{"formula": "Zn at the symmetric (112̄4)[11̄00] tilt GB in Ru (hcp)", "case": "segregant areal density 1.55 nm^-2", "xc": "r2SCAN", "remark": "this method missed its lab check", "lowest segregation energy E_seg,min with respect to the most stable solute site in bulk Ru (negative if bound) [eV]": -0.74}